| Crystal | Symmetry | System | experiment | Method | Remark | Result |
|---|---|---|---|---|---|---|
| PbTiScN | P$\bar{6}$m2 | - | - | r²SCAN | - | density 8.047 g/cm³; mean distance to the nearest neighbour 2.386 Å; lattice constant a 3.252 Å; lattice constant c 28.30 Å |
| Ga$_2$Se$_3$S$_2$ | Cm | - | - | r²SCAN+D3(BJ) | - | density 4.464 g/cm³; mean distance to the nearest neighbour 2.381 Å; lattice constant a 12.32 Å; lattice constant b 3.668 Å; lattice constant c 8.943 Å; β of the conventional cell 125.8 ° |
| Hg$_4$BeSe$_3$Te$_2$ | Imm2 | - | - | r²SCAN | - | density 7.431 g/cm³; mean distance to the nearest neighbour 2.628 Å; lattice constant a 4.286 Å; lattice constant b 4.326 Å; lattice constant c 31.42 Å; mean distance from the Hg site to its 4 nearest neighbours 2.728 Å |
| InHf$_4$C$_3$ | P6$_3$/mmc | - | - | r²SCAN | - | density 11.97 g/cm³; mean distance to the nearest neighbour 2.361 Å; lattice constant a 3.305 Å; lattice constant c 25.36 Å; mean distance from the In site to its 12 nearest neighbours 3.221 Å |
| Mn$_4$Se$_2$STe | I$\bar{4}$2m | - | - | r²SCAN | not the ground state | density 4.210 g/cm³; mean distance to the nearest neighbour 2.519 Å; lattice constant a 5.973 Å; lattice constant c 11.88 Å; mean distance from the Mn site to its 4 nearest neighbours 2.586 Å |
| La$_6$SiPb$_2$ | Amm2 | - | - | r²SCAN | - | density 7.224 g/cm³; mean distance to the nearest neighbour 3.169 Å; lattice constant a 4.513 Å; lattice constant b 14.83 Å; lattice constant c 8.764 Å; mean distance from the Si site to its 8 nearest neighbours 3.148 Å |
| NbTl$_3$O$_4$ | I$\bar{4}$2m | - | - | HSE06 | - | density 6.912 g/cm³; mean distance to the nearest neighbour 2.182 Å; lattice constant a 5.764 Å; lattice constant c 11.14 Å; mean distance from the Tl site to its 4 nearest neighbours 2.738 Å |
| Na2InBO4 | I-4 | - | - | PBEsol | - | density 4.114 g/cm³; mean distance to the nearest neighbour 1.781 Å; lattice constant a 5.083 Å; lattice constant c 7.363 Å; mean distance from the In site to its 4 nearest neighbours 2.057 Å |
| Rh$_5$Mn | Cmmm | - | - | r²SCAN | - | density 11.42 g/cm³; mean distance to the nearest neighbour 2.685 Å; lattice constant a 3.801 Å; lattice constant b 11.46 Å; lattice constant c 3.800 Å; mean distance from the Mn site to its 12 nearest neighbours 2.695 Å |
| Co2Pb5 | R-3m | - | - | r²SCAN | - | density 11.47 g/cm³; mean distance to the nearest neighbour 2.736 Å; lattice constant a 4.611 Å; lattice constant c 27.21 Å; mean distance from the Co site to its 8 nearest neighbours 2.789 Å |
| Cu$_4$P$_3$Te$_4$ | P$\bar{1}$ | - | - | r²SCAN | - | density 5.654 g/cm³; mean distance to the nearest neighbour 2.359 Å; lattice constant a 6.598 Å; lattice constant b 7.396 Å; lattice constant c 11.16 Å; mean distance from the Te site to its first shell of neighbours 2.610 Å |
| TiBaS$_3$ | P4mm | - | - | PBEsol | - | density 4.326 g/cm³; mean distance to the nearest neighbour 2.533 Å; lattice constant a 4.751 Å; lattice constant c 4.785 Å; mean distance from the S site to its first shell of neighbours 2.361 Å |
| SrCaPBr | R3m | - | - | r²SCAN | - | density 3.348 g/cm³; mean distance to the nearest neighbour 2.992 Å; lattice constant a 4.351 Å; lattice constant c 21.65 Å; mean distance from the Ca site to its 6 nearest neighbours 3.062 Å |
| Pd$_9$MnTa$_2$ | I4/mmm | ordering with I4/mmm symmetry, 67% of pairs unlike | - | PBEsol | not the ground state | density 12.87 g/cm³; mean distance to the nearest neighbour 2.736 Å; lattice constant a 5.511 Å; lattice constant c 23.36 Å |
| SnAgU | P6$_3$/mmc | - | - | PBEsol | - | density 12.19 g/cm³; mean distance to the nearest neighbour 2.891 Å; lattice constant a 5.029 Å; lattice constant c 5.782 Å; mean distance from the Sn site to its 11 nearest neighbours 3.086 Å |
| HfZr2Pt4Ge4 | Immm | - | - | r²SCAN | - | density 12.61 g/cm³; mean distance to the nearest neighbour 2.578 Å; lattice constant a 4.092 Å; lattice constant b 6.894 Å; lattice constant c 13.37 Å; mean distance from the Pt site to its 10 nearest neighbours 2.776 Å |
| Li3NbS2Se2 | Cc | Cc order with 67% unlike pairs | - | HSE06 | - | density 2.371 g/cm³; mean distance to the nearest neighbour 2.383 Å; lattice constant a 14.87 Å; lattice constant b 8.729 Å; lattice constant c 8.735 Å; β of the conventional cell 124.0 ° |
| Ba3RuSb2O6 | P-3m1 | - | - | r²SCAN | - | density 6.913 g/cm³; mean distance to the nearest neighbour 2.232 Å; lattice constant a 5.814 Å; lattice constant c 6.996 Å; mean distance from the Ru site to its 6 nearest neighbours 2.141 Å |
| Rh$_3$FeCa$_2$ | R$\bar{3}$m | - | - | PBEsol | not the ground state | density 7.260 g/cm³; mean distance to the nearest neighbour 2.675 Å; lattice constant a 5.419 Å; lattice constant c 12.00 Å; mean distance from the Fe site to its 6 nearest neighbours 2.539 Å |
| AlSc$_5$ | P$\bar{6}$2m | - | - | r²SCAN | - | density 3.035 g/cm³; mean distance to the nearest neighbour 3.093 Å; lattice constant a 5.599 Å; lattice constant c 5.073 Å; mean distance from the Sc site to its 12 nearest neighbours 3.200 Å |
| Ba2SrIrS6 | Fm-3m | - | - | r²SCAN | - | density 4.722 g/cm³; mean distance to the nearest neighbour 2.628 Å; lattice constant a 10.17 Å; mean distance from the S site to its first shell of neighbours 2.333 Å |
| CuRu4Ni3 | P2/m | - | - | r²SCAN | - | density 10.85 g/cm³; mean distance to the nearest neighbour 2.542 Å; lattice constant a 4.514 Å; lattice constant b 2.599 Å; lattice constant c 8.510 Å; β of the conventional cell 99.14 ° |
| 15R-ZnS | R3m | - | a = 3.82, c = 46.8 Å (15R, hexagonal axes); ZnS (phase not stated): density 4.11 g/cm³ (Irtran-2) | HSE06 | - | density 4.052 g/cm³; mean distance to the nearest neighbour 2.349 Å; lattice constant a 3.835 Å; lattice constant c 47.02 Å; shortest distance from Zn to another atom 2.348 Å |
| Zr$_2$CaSrO$_6$ | P4/mmm | - | - | r²SCAN | - | density 4.778 g/cm³; mean distance to the nearest neighbour 2.237 Å; lattice constant a 5.845 Å; lattice constant c 4.132 Å; mean distance from the Zr site to its 6 nearest neighbours 2.066 Å |